- RhAl in Pm-3m, Br migration by the interstitial mechanism, at the highest saddle for diffusion in three dimensions, Br next to 4 Al and 2 Rh: r²SCAN lower Br vibrational frequency ħω normal to the jump path in a rigid host lattice 34 meV, higher Br vibrational frequency ħω normal to the jump path in a rigid host lattice 42 meV